r²SCAN+rVV10 gives hexagonal lanthanum bromide (absolute temperature 300 K) a cubic anharmonic force as a percentage of the harmonic force at classical thermal displacements of 17, a percentage of the inverse lifetime of heat-carrying phonons due to four-phonon collisions of 6 and a coherences' conductivity κC as a percentage of total lattice thermal conductivity of 11.